low-density amorphous structure of InGaZnO₄ at 5.24 grams per cubic centimetre, O atom (bonded to 2 In and 1 Ga; 3.69 Å from the defect) at interstitial H (charge -1; as a hydroxyl; nearest metals Zn at 2.5 Å, In at 2.5 Å, In at 2.6 Å, Zn at 2.6 Å and In at 3.6 Å) by LAK on r²SCAN geometries (remark: such values missed their lab check; a learned potential made the glass; metals trap two of the electrons, and in HSE06 such forms are almost never as stable as charge +1; includes a lasting rearrangement of the glass) -> ¹⁷O NMR quadrupolar coupling parameter C_Q 5.42 MHz